DFT results

compound & space group & system & theory & remark & largest spin moment on one atom [μB] \\
\hline
C4H16Cl4FeN2 & P21/c & at 1 GPa & r2SCAN+rVV10 & - & 3.471 \\
BaF$_6$Os & R$\bar{3}$m & at 5 GPa & r2SCAN+D3(BJ)-ATM & doubtful: the result may have an error that comes from the set-up or the analysis & 1.196 \\
NpSi$_2$ & C2/c & +3% biaxial strain in the (001) plane & GGA-PBEsol & doubtful: the result may have an error that comes from the set-up or the analysis & 3.426 \\
RbCrTeO6 & P312 & at 15 GPa & mBJ & - & 0.926 \\
Br$_{12}$OsS$_2$ & C2/m & at 1.5 GPa & rVV10 & - & 1.187 \\
Cd$_2$MgNi$_2$O$_5$ & Cm & - & r²SCAN & - & 1.600 \\
NpI3 & - & sheet & HISS & - & 3.846 \\
Li2FeAlO4 & Pmn21 & - & GGA-PBEsol & - & 3.887 \\